Calculated properties

A Zn atom (neighbours O at 1.89, 1.96 and 2.06 Å; H at 1.63 Å; nearest metal Zn at 2.79 Å; 1.63 Å from the defect) at interstitial H (charge 0; as H on metal; nearest metals Zn at 1.6 Å, Zn at 1.8 Å, Zn at 2.4 Å, Zn at 3.2 Å and Zn at 3.3 Å) in amorphous indium gallium zinc oxide with an atomic ratio of In:Ga:Zn = 5:1:6 was studied in LAK on r2SCAN geometries (remark: a learned potential made the glass; the structure isn't a minimum in HSE06; the isotropic part lacks core polarization; this form is never the stable one in HSE06), where its isotropic HFCC of ⁶⁷Zn equals 27.4 MHz, its smallest-magnitude ⁶⁷Zn A-tensor principal component equals 18.7 MHz, its zinc-67 principal hyperfine parameter A of intermediate magnitude equals 22.7 MHz and its ⁶⁷Zn hyperfine tensor eigenvalue of greatest magnitude equals 40.8 MHz.
Within HSE06 on r2SCAN geometries, a Zn atom (neighbours O at 1.87, 1.88 and 1.94 Å; H at 1.66 Å; nearest metal Zn at 3.06 Å; 1.66 Å from the defect) at interstitial H (charge 0; as H on metal; nearest metals Zn at 1.7 Å, Zn at 1.7 Å, Zn at 2.8 Å, Zn at 3.0 Å and Zn at 3.1 Å) in amorphous indium gallium zinc oxide with an atomic ratio of In:Ga:Zn = 1:3:6 (remark: a learned potential made the glass; the structure isn't a minimum in HSE06; the isotropic part lacks core polarization; this form is never the stable one in HSE06) is found to have an isotropic HFCC of ⁶⁷Zn of -49.7 MHz, a smallest-magnitude ⁶⁷Zn A-tensor principal component of -31.7 MHz, a zinc-67 principal hyperfine parameter A of intermediate magnitude of -52.6 MHz and a ⁶⁷Zn hyperfine tensor eigenvalue of greatest magnitude of -64.9 MHz.
Within DFT-r2SCAN, a Zn atom (neighbours O at 1.90, 1.96 and 2.02 Å; nearest metal In at 3.03 Å; 1.89 Å from the defect) at an O vacancy (charge +1; the missing O was bonded to 2 In and 2 Zn; nearest metals Zn at 1.9 Å, In at 2.1 Å, In at 2.4 Å, Ga at 3.0 Å and Zn at 3.4 Å) in amorphous form of InGaZnO4 (remark: not checked against measurements; a learned potential made the glass; it may ionize in a larger cell; the isotropic part lacks core polarization; this form is never the stable one in HSE06) is found to have an isotropic HFCC of ⁶⁷Zn of 198 MHz, a smallest-magnitude ⁶⁷Zn A-tensor principal component of 190 MHz, a zinc-67 principal hyperfine parameter A of intermediate magnitude of 191 MHz and a ⁶⁷Zn hyperfine tensor eigenvalue of greatest magnitude of 214 MHz.
A Zn atom (neighbours O at 1.95, 1.99, 2.03 and 2.06 Å; H at 1.72 Å; nearest metal Zn at 2.84 Å; 1.72 Å from the defect) at interstitial H (charge 0; as H on metal; nearest metals Zn at 1.7 Å, Zn at 1.9 Å, Zn at 2.7 Å, In at 3.0 Å and Zn at 3.1 Å) in amorphous indium gallium zinc oxide with an atomic ratio of In:Ga:Zn = 3:1:2 was studied in DFT-r2SCAN (remark: a learned potential made the glass; the structure isn't a minimum in HSE06; the isotropic part lacks core polarization; this form is never the stable one in HSE06), where its isotropic HFCC of ⁶⁷Zn equals -2.4 MHz, its smallest-magnitude ⁶⁷Zn A-tensor principal component equals -6.8 MHz, its zinc-67 principal hyperfine parameter A of intermediate magnitude equals 16.5 MHz and its ⁶⁷Zn hyperfine tensor eigenvalue of greatest magnitude equals -16.9 MHz.
A Zn atom (neighbours O at 1.87, 1.95, 2.02 and 2.11 Å; nearest metal Ga at 2.76 Å; 4.25 Å from the defect) at an O vacancy (charge +1; the missing O was bonded to 2 In and 1 Ga; nearest metals In at 2.1 Å, Ga at 2.5 Å, In at 2.6 Å, Zn at 3.1 Å and In at 4.0 Å) in amorphous indium gallium zinc oxide with an atomic ratio of In:Ga:Zn = 1:1:2 was studied in DFT-r2SCAN (remark: not checked against measurements; a learned potential made the glass; the isotropic part lacks core polarization; this form is never the stable one in HSE06), where its isotropic HFCC of ⁶⁷Zn equals 33.6 MHz, its smallest-magnitude ⁶⁷Zn A-tensor principal component equals 32.3 MHz, its zinc-67 principal hyperfine parameter A of intermediate magnitude equals 32.7 MHz and its ⁶⁷Zn hyperfine tensor eigenvalue of greatest magnitude equals 35.7 MHz.
A Zn atom (neighbours O at 1.86 and 1.89 Å; nearest metal Zn at 2.65 Å; 2.22 Å from the defect) with the most spin in its sphere at an O vacancy holding one H (charge 0; as H on metal; the missing O was bonded to 1 In and 3 Zn; nearest metals Zn at 2.0 Å, Zn at 2.2 Å, Zn at 2.3 Å, In at 2.4 Å and Zn at 2.7 Å) in amorphous In-Zn oxide (In:Zn = 1:2) was studied in HSE06 on r2SCAN geometries (remark: not checked against measurements; a learned potential made the glass; it may ionize in a larger cell; the isotropic part lacks core polarization; this form is never the stable one in HSE06), where its isotropic HFCC of ⁶⁷Zn equals 304 MHz, its smallest-magnitude ⁶⁷Zn A-tensor principal component equals 291 MHz, its zinc-67 principal hyperfine parameter A of intermediate magnitude equals 298 MHz and its ⁶⁷Zn hyperfine tensor eigenvalue of greatest magnitude equals 325 MHz.
Within HSE06 on r2SCAN geometries, a Zn atom (neighbours O at 1.91, 1.95, 1.95 and 1.99 Å; nearest metal Zn at 2.86 Å; 6.14 Å from the defect) at an O vacancy holding one H (charge 0; as H on metal; the missing O was bonded to 2 Ga; nearest metals Ga at 1.8 Å, Ga at 2.5 Å, Zn at 2.7 Å, Ga at 2.8 Å and Zn at 3.0 Å) in amorphous indium gallium zinc oxide with an atomic ratio of In:Ga:Zn = 1:4:1 (remark: not checked against measurements; a learned potential made the glass; the isotropic part lacks core polarization; this form is never the stable one in HSE06) is found to have an isotropic HFCC of ⁶⁷Zn of 9.4 MHz, a smallest-magnitude ⁶⁷Zn A-tensor principal component of 8.8 MHz, a zinc-67 principal hyperfine parameter A of intermediate magnitude of 9.0 MHz and a ⁶⁷Zn hyperfine tensor eigenvalue of greatest magnitude of 10.5 MHz.
A Zn atom (neighbours O at 1.93, 2.03, 2.03 and 2.05 Å; nearest metal Ga at 2.73 Å; 4.69 Å from the defect) at an O vacancy (charge +1; the missing O was bonded to 1 In, 1 Ga and 2 Zn; nearest metals Ga at 1.6 Å, Zn at 1.8 Å, In at 2.6 Å, Zn at 2.8 Å and Ga at 3.4 Å) in amorphous indium gallium zinc oxide with an atomic ratio of In:Ga:Zn = 1:3:2 was studied in DFT-r2SCAN (remark: not checked against measurements; a learned potential made the glass; the isotropic part lacks core polarization; this form is never the stable one in HSE06), where its isotropic HFCC of ⁶⁷Zn equals 11.7 MHz, its smallest-magnitude ⁶⁷Zn A-tensor principal component equals 10.6 MHz, its zinc-67 principal hyperfine parameter A of intermediate magnitude equals 11.1 MHz and its ⁶⁷Zn hyperfine tensor eigenvalue of greatest magnitude equals 13.5 MHz.
Within DFT-r2SCAN, a Zn atom (neighbours O at 1.85, 1.97 and 1.97 Å; nearest metal Ga at 2.71 Å; 2.04 Å from the defect) at an O vacancy (charge +1; the missing O was bonded to 1 Ga and 2 Zn; nearest metals Ga at 1.7 Å, Zn at 2.0 Å, Zn at 2.1 Å, Zn at 2.9 Å and Zn at 3.8 Å) in a-GaZnO (Ga:Zn = 1:1) (remark: not checked against measurements; a learned potential made the glass; the isotropic part lacks core polarization; this form is never the stable one in HSE06) is found to have an isotropic HFCC of ⁶⁷Zn of 28.2 MHz, a smallest-magnitude ⁶⁷Zn A-tensor principal component of 22.9 MHz, a zinc-67 principal hyperfine parameter A of intermediate magnitude of 25.8 MHz and a ⁶⁷Zn hyperfine tensor eigenvalue of greatest magnitude of 35.9 MHz.
Within HSE06 on r2SCAN geometries, a Zn atom (neighbours O at 1.91, 1.92 and 1.97 Å; nearest metal Ga at 2.76 Å; 1.77 Å from the defect) at an O vacancy (charge +1; the missing O was bonded to 2 Ga and 1 Zn; nearest metals Ga at 1.6 Å, Zn at 1.8 Å, Ga at 2.1 Å, Zn at 3.4 Å and Zn at 3.4 Å) in amorphous Ga-Zn oxide (Ga:Zn = 1:5) (remark: not checked against measurements; a learned potential made the glass; the isotropic part lacks core polarization; this form is never the stable one in HSE06) is found to have an isotropic HFCC of ⁶⁷Zn of 61.6 MHz, a smallest-magnitude ⁶⁷Zn A-tensor principal component of 48.4 MHz, a zinc-67 principal hyperfine parameter A of intermediate magnitude of 54.8 MHz and a ⁶⁷Zn hyperfine tensor eigenvalue of greatest magnitude of 81.5 MHz.
A Zn atom (neighbours O at 1.95, 1.98, 2.08 and 2.18 Å; H at 1.73 Å; nearest metal Zn at 3.06 Å; 1.73 Å from the defect) at interstitial H (charge 0; as H on metal; nearest metals Zn at 1.7 Å, Zn at 2.0 Å, Zn at 3.0 Å, Zn at 3.2 Å and In at 3.3 Å) in amorphous indium gallium zinc oxide with an atomic ratio of In:Ga:Zn = 1:1:4 was studied in DFT-r2SCAN (remark: a learned potential made the glass; the structure isn't a minimum in HSE06; the isotropic part lacks core polarization; this form is never the stable one in HSE06), where its isotropic HFCC of ⁶⁷Zn equals -69.1 MHz, its smallest-magnitude ⁶⁷Zn A-tensor principal component equals -50.4 MHz, its zinc-67 principal hyperfine parameter A of intermediate magnitude equals -67.3 MHz and its ⁶⁷Zn hyperfine tensor eigenvalue of greatest magnitude equals -89.7 MHz.
The metal with the most spin at an O vacancy (charge +1) in a-GaZnO (Ga:Zn = 1:2) was studied in LAK on r2SCAN geometries (remark: not checked against measurements; a learned potential made the glass; the isotropic part lacks core polarization; such forms are almost never the stable ones; some sites may ionize in a larger cell; some sites aren't minima in HSE06), where its isotropic ⁶⁷Zn hyperfine coupling (mean over 8 sites where that is Zn) equals 298 MHz, its isotropic ⁶⁷Zn hyperfine coupling (lowest of 8 sites where that is Zn) equals 183 MHz, its isotropic ⁶⁷Zn hyperfine coupling (highest of 8 sites where that is Zn) equals 546 MHz and its scatter (1σ) of the isotropic ⁶⁷Zn hyperfine coupling (over 8 sites where that is Zn) equals 114 MHz.